cubic Nb3W (#223), +2.25% shear strain between [001] and [110]; SCAN; density of states N(E) averaged over approximately E_F ± 0.2 eV 1.171 states/eV per atom
monoclinic Mg2ZrO4 (#12); r²SCAN+D3(BJ)-ATM; mean electronic dielectric constant ε_∞ 3.290; directionally averaged long-wavelength refractive index 1.814